r²SCAN gives Zr6AlC in R-3 (on the lattice of Zr6AlO) a room-temperature resistivity of 121.1 μΩ·cm.
GGA-PBEsol predicts that Pt5Mo in P-62m, No. 189 has a room-temperature resistivity of 43.9 μΩ·cm.
GGA-PBEsol gives AlZnCuSc in F-43m, No. 216 a room-temperature resistivity of 10.2 μΩ·cm.
GGA-PBEsol predicts that Cu2STe in P-4m2, No. 115 (biaxially strained by +0.8% in the (100) plane) has a room-temperature resistivity of 26.1 μΩ·cm.
GGA-PBEsol predicts that RuNbSi in P4/nmm, No. 129 has a room-temperature resistivity of 34.9 μΩ·cm.
r²SCAN gives GaTiZr4 in P4/mmm, No. 123 a room-temperature resistivity of 70.0 μΩ·cm.
GGA-PBEsol gives Nb3ZrC2N2 in P3m1, No. 156 a room-temperature resistivity of 58.1 μΩ·cm.
r²SCAN predicts that hcp Cd in P63/mmc, No. 194 ([11-20] axis strained by -2.25%, remaining dimensions unchanged) has a room-temperature resistivity of 11.3 μΩ·cm. When unstrained Cd (hcp, P63/mmc) is measured, the resistivity is 6.83 μΩ cm (293 K).
GGA-PBEsol predicts that LaSc3 in Cmmm has a room-temperature resistivity of 75.0 μΩ·cm.
GGA-PBEsol predicts that Ba4SbP in P4/mmm, No. 123 has a room-temperature resistivity of 70.7 μΩ·cm.
GGA-PBEsol gives PtCu2Ag in I-4m2, No. 119 a room-temperature resistivity of 3.3 μΩ·cm.
r²SCAN predicts that AlB2-type ZrB2 in P6/mmm, No. 191 (+3% [0001]/[1-100] shear strain) has a room-temperature resistivity of 5.3 μΩ·cm. Experimentally, unstrained ZrB2 (AlB2 type, P6/mmm) has a resistivity of 9.2 μΩ cm (293 K).